First-principles data

Formula & Space group & Method & Remark & Ru$_{3}$ZnSi$_{2}$–Ru$_{3}$ZnGe$_{2}$ mixing energy (P4/mmm endmembers as reference) [meV per atom] \\
\hline
Ru3ZnSiGe & I4/mmm & MACE-MPA-0 (machine-learned potential) & doubtful: the cell and its end members may not have kept one structure & 9.037 \\